bare Cu(111) versus amorphous Si₃N₄ with 4.3 NH₂ and 4.3 NH per nm², initial uptake of tetrakis(tert-butoxo)hafnium after the inhibitor butanethiol (100 Pa; a full layer wherever it stays), 10 Pa precursor partial pressure / transition-state theory on r²SCAN+rVV10 (no better than guessing on published processes) (remark: this method missed its lab check on sticking probabilities; first steps on ideal surfaces, not a film's selectivity; one patch of a glass that a learned potential made; the limits are for a further step that takes 1 s or no time; the slab has a lower form; this approach missed its lab check on selectivity; uptake on Cu(111) is rough) / log10 uptake-rate ratio, Cu(111) over Si₃N₄, at 150 °C (lower bound) -52.2 / log10 uptake-rate ratio, Cu(111) over Si₃N₄, at 250 °C (lower bound) -42.7 / orders of magnitude by which uptake on Cu(111) is faster than on Si₃N₄ at 150 °C, upper limit -38.0 / orders of magnitude by which uptake on Cu(111) is faster than on Si₃N₄ at 250 °C, upper limit -31.0